Within HSE06 hybrid DFT, a neutral Nb vacancy in Hf3NbCN2 in Imm2 (35-atom cell) is found to have a N(E) within ~0.4 eV of EF of 0.365 states/eV per atom.
Within r2SCAN meta-GGA, an Ir-on-Co substitution (site 3 of 3) in CoPd in P3m1, trigonal (16.7% Ir) is found to have a N(E) within ~0.4 eV of EF of 0.863 states/eV per atom, a spin polarization near the Fermi level of -50.78 %, a total spin moment per cell of 12.48 μB and a maximum spin magnetic moment on a single atom of 2.196 μB.
BaIrO5 in P-1 was studied in HSE06 hybrid DFT, where its N(E) within ~0.4 eV of EF equals 0.256 states/eV per atom.
Within DFT (PBEsol), an Ag-on-Pd substitution (site 1 of 3) in La₂Pd₄Ge₃Si in P4̄m2, tetragonal (1 in 16) is found to have a N(E) within ~0.4 eV of EF of 0.512 states/eV per atom.